Q: What does r2SCAN give for an aluminum substitutional on lead in scrutinyite (lead dioxide) (substitution level 1/8)?
A: The substitution energy E_sub is -3.5 eV.

Q: What does HSE03 give for the AsCuMg(11-20) surface in P3m1 (4.1 Å slab)?
A: The calculated bandgap is 1.2 eV.

Q: What does PBEsol give for AgCuGeS3 in P1?
A: The mean atomic volume is 20 Å^3/atom.

Q: What does PBEsol give for N8SiSn5 in R-3m?
A: The m_e* is 0.12 m0.

Q: What does r2SCAN give for N4TiVZr in Cmc2_1?
A: The calculated bandgap is 0.0 eV.

Q: What does HSE06 give for the Hf2N3Sc(10-10) surface in P-3m1 (11.0 Å slab)?
A: The calculated bandgap is 0.0 eV.

Task: estimate the mBEEF result for the Ge2IrLa3Sn3(10-10) surface in P-62m (19.8 Å slab) (remark: doubtful: the cells may differ in a second way, such as a distortion that only some of them made, so their differences needn't come from the stated change).
Answer: near-Fermi-level density of states (DOS, window half-width ≈ 0.2 eV) 0.431 states/eV per atom

Task: estimate the HSE06 result for the MgPb2SSe2(0 1 0) surface in Imm2 (5.9 Å slab).
Answer: E_vac − E_CBM 3.0 eV

Q: What does LDA give for a neutral P vacancy (next to 4 B) in Al2B4N3P3 in C222 (48-atom cell, from the pure elements) (remark: doubtful: it includes the strain energy of another functional's geometry)?
A: The E_f is 2.6 eV.

Q: What does r2SCAN give for CrIn2O6Sc in R3?
A: The E_f is -2.4 eV atom⁻¹.

Q: What does vdW-DF3-opt1 give for the (110) surface of RbBi2Br7 in P-1 (12.7 Å film)?
A: The IP is 5.9 eV.

Task: estimate the AM05 result for Ag3Au2La3 in P-62m.
Answer: near-Fermi-level density of states (DOS, window half-width ≈ 0.4 eV) 0.761 states/eV per atom

Task: estimate the HSE06+D3 result for a free-standing 2D crystal of InSiTe3 in C2/m (1L).
Answer: cleaving energy 0.2 J m⁻²

Task: estimate the r2SCAN result for a neutral silicon self-interstitial in Ni5SiZr in P4/mmm (28 atoms per supercell).
Answer: near-Fermi-level density of states (DOS, window half-width ≈ 0.4 eV) 0.435 states/eV per atom

Q: What does HSEsol give for the copper molybdate-III(1 0 0) surface (4.6 Å slab) (remark: not the ground state)?
A: The calculated bandgap is 2.0 eV.

Task: estimate the BEEF-vdW result for HgSe2Sn in R3m.
Answer: mean atomic volume 35 Å^3/atom

Task: estimate the r2SCAN result for the (110) surface of Hf2MnIn in P4/mmm (8.9 Å film).
Answer: surface formation energy 1.8 J m⁻²

Task: estimate the LDA result for Au3BiInSb in P2_1/m (remark: doubtful: it includes the strain energy of another functional's geometry).
Answer: E_f -0.1 eV atom⁻¹

Task: estimate the PBEsol result for Cu4MoTaTi6 in I4/mmm.
Answer: mass density 7.692 g/cm^3, mean distance to the closest neighbouring atom 2.663 Å, a-axis lattice constant 4.449 Å, cell length c 17.85 Å, mean Mo–neighbor distance (8 nearest neighbors) 2.692 Å and mean Ta–neighbor distance (8 nearest neighbors) 2.692 Å

Q: What does PBEsol give for the (11-20) surface of delafossite ScAgO2 in R-3m (8.0 Å film)?
A: The calculated min. direct gap is 2.375 eV.

Task: estimate the r2SCAN result for a neutral gallium self-interstitial in Ga3NP2 in I-4m2 (30 atoms per supercell).
Answer: maximum host-atom displacement 1.202 Å

Q: What does LDA give for the La2N3OTa(1 0 0) surface in Immm (9.9 Å slab)?
A: The calculated bandgap is 0.8 eV.

Q: What does PBEsol+DMFT give for Fe2TlS2 in I4/mmm?
A: The maximum long-time d-shell magnetic moment in the paramagnetic phase is 0.222 μ_B and the max. d-shell μ_inst is 1.812 μ_B.

Task: estimate the v2-sregTM result for the (0001) surface of RhNi3 in P63/mmc (4.1 Å film).
Answer: work function 5.1 eV

Q: What does HISS give for Ni5Pd2Pt2 in C2/m?
A: The calculated bandgap is 0.0 eV.

Task: estimate the HSEsol result for the (010) surface of Ti3Ru3Ni2Al2 in Amm2 (4.1 Å film).
Answer: near-Fermi-level density of states (DOS, window half-width ≈ 0.2 eV) 0.486 states/eV per atom

Q: What does HSE06 give for Bi4GeSTe6 in P-3m1?
A: The calculated largest spacing between adjacent energy levels near the Fermi level is 0.777 eV and the calculated HOMO-LUMO gap is 0.777 eV.

Task: estimate the HSE12 result for a neutral vacant nitrogen site (site 3 of 5) in C2N5V2Zr5 in P1 (28 atoms per supercell) (remark: doubtful: the cells may differ in a second way, such as a distortion that only some of them made, so their differences needn't come from the stated change).
Answer: near-Fermi-level density of states (DOS, window half-width ≈ 0.4 eV) 0.225 states/eV per atom

Task: estimate the r2SCAN result for a neutral silver-on-antimony antisite (site 3 of 3) in Ag3PdSb4Sr2 in P-4m2 (40 atoms per supercell).
Answer: near-Fermi-level density of states (DOS, window half-width ≈ 0.4 eV) 0.347 states/eV per atom

Q: What does vdW-DF-cx give for the Ag2F8PdSn(1 1 0) surface in P-1 (3.7 Å slab)?
A: The IP is 6.4 eV.

Q: What does r2SCAN give for a neutral Mg-on-In antisite in SrMg2InGe in I4mm (25-atom cell)?
A: The mean outward NN displacement Δr around the defect is 0.008 Å and the maximum host-atom displacement is 0.088 Å.

Task: estimate the EAM (force field) result for Al2Co3Cu8Pt in Pm.
Answer: isotropic shear modulus μ (Hill approximation) 35.82 GPa, VRH Young's modulus 97.92 GPa, highest Γ-point phonon frequency of the simulation cell 384.1 1/cm, mixing enthalpy with respect to R3m Pt2Cu4Al and R3m Co2Cu4Al -10.48 meV atom⁻¹, Poisson's ratio from the Hill-averaged bulk and shear moduli 0.367 and polycrystalline longitudinal sound velocity 4.373 km/s